Computed values

a-BeO on top of InP by dielectric-dependent PBE0 (remark: a learned potential made the glass; this method failed its lab check) => theoretical insulator gap 8.335 eV
a-Ti₀.₆Ga₀.₄O₁.₃₁N₀.₃₃ on top of 4H-SiC by r²SCAN (remark: a learned potential made the glass) => insulator density 4.104 g/cm³, insulator's optical permittivity 4.850
orthorhombic NiGe(101) grown on tetragonal GeO₂(110) by r²SCAN+rVV10 => shortest distance across 1.92 Å, interface dipole -1.77 eV
crystalline TiC on amorphous Al2O3 with 2 O/nm² between them by r²SCAN (remark: a learned potential made the glass) => work function of the parted electrode 4.613 eV, unrelaxed work of separation 3.289 J/m²
cubic HfO₂(111) grown on ML WS₂ by r²SCAN+rVV10 (remark: it rests on a soft mode; this method missed its lab check) => static permittivity of the film along the normal 34.1
pyrochlore Bi₂Ir₂O₇(100) contact on eulytite-type Bi₄Ge₃O₁₂(100) by r²SCAN+rVV10 with HSE06 band edges (remark: this method failed a lab check: a barrier's change between two metals on one substrate) => hole barrier 3.08 eV
cubic InSb(110) grown on orthorhombic NdGaO₃(001) by r²SCAN+rVV10 => work of separation 0.69 J/m², shortest distance across 2.16 Å, interface dipole 0.11 eV
interface of GaAsSb (37.5% Sb) with In₀.₅₆₂₅Al₀.₁₂₅Ga₀.₃₁₂₅As₀.₈₇₅Sb₀.₁₂₅, pseudomorphic on GaAs₀.₆₂₅Sb₀.₃₇₅(001) by HSE06 + SOC => electron barrier from the first layer into the second -0.299 eV, hole barrier from the first layer into the second 0.186 eV, theoretical first layer's gap 0.766 eV, theoretical second layer's gap 0.653 eV
rhombohedral NiBr₂(0001)/cubic FeSi(100) interface by r²SCAN+rVV10 with HSE06 band edges => valence offset (film less substrate) -1.62 eV, conduction offset (film less substrate) 0.21 eV
AlB2-type ThNi₂(101̄0) grown on cubic GeTe(111) by r²SCAN+rVV10 (remark: this method failed a lab check: work of separation) => work of separation 3.21 J/m²
tetragonal Ta₂B(001) grown on α-Pt₂Si(100) by r²SCAN+rVV10 => work of separation 4.62 J/m², shortest distance across 2.60 Å, contact potential -0.44 eV
ML PbI₂/W(110) by r²SCAN+rVV10 (remark: the sheet didn't stay whole) => unrelaxed work of separation 2.364 J/m², spacing 2.401 Å, work function of the contact 4.907 eV, change of vacuum level on adding the sheet -0.268 eV
tetragonal TiSb₂(110) grown on triclinic HfZrO₄(110) [baddeleyite (110)] by r²SCAN+rVV10 (remark: this method failed a lab check: work of separation) => work of separation 0.98 J/m²
I41/amd Mo2N(100) on Fm-3m K2Se(110) by r²SCAN+rVV10 (remark: this method failed a lab check: work of separation) => work of separation 0.87 J/m²
Fdd2 Sr3As4(110) on I-42d MgGeP2(001) by r²SCAN+rVV10 => work of separation 1.19 J/m², shortest distance across 2.29 Å, interface dipole -1.80 eV
cubic ScAl₃(111) grown on trigonal HfS₂(0001) by r²SCAN+rVV10 => shortest distance across 2.57 Å, interface dipole -0.80 eV
hexagonal ScB₂(112̄0) contact on tetragonal SrMoO₄(001) by r²SCAN+rVV10 with HSE06 band edges (remark: this method failed a lab check: a barrier's change between two metals on one substrate) => electron barrier 0.34 eV, hole barrier 4.84 eV
Pt(111) on Si3N4(10−10) (β-silicon nitride structure) by r²SCAN+rVV10 with HSE06 band edges => electron barrier 4.00 eV
tetragonal SnO(001)/tetragonal Cu₂CdSnS₄(001) interface by r²SCAN+rVV10 with HSE06 band edges => valence offset (film less substrate) 0.89 eV, conduction offset (film less substrate) 0.06 eV
Pm-3m MgPd(100) on P-3m1 SrMg2Bi2(10-11) by r²SCAN+rVV10 => shortest distance across 2.48 Å, interface dipole 1.28 eV
a-ZrO₂/CaMo interface by r²SCAN (remark: a learned potential made the glass) => work function of the parted electrode 2.977 eV, unrelaxed work of separation 3.061 J/m²
bilayer with WSi₂N₄ on top of MoSi₂N₄ by r²SCAN+rVV10 => binding energy 22.64 meV/Å², spacing 3.217 Å, interface dipole -0.001 eV
substitutional As at the SiO₂/Si(111) interface, Si site, graded interface model, incorporated dose: 1.95x10^14 at/cm2 by HSE (remark: a nearly equal site gives another shift; energies inside the oxide are probably several eV too high; an idealized interface; this method failed its lab check) => energy relative to the main interface site (in place of Si, in the interior of Si) 0.01 eV, energy relative to the main interface site (in place of Si, in the third atomic layer of Si) 0.02 eV, energy relative to the main interface site (in place of Si, in the second atomic layer of Si) 0.00 eV, energy relative to the main interface site (in place of Si, in the interior of SiO2) 6.08 eV
wurtz-stannite Cu₂MgSiS₄(110) grown on orthorhombic SrCaGe(101) by r²SCAN+rVV10 => work of separation 0.99 J/m², shortest distance across 2.38 Å, interface dipole 0.73 eV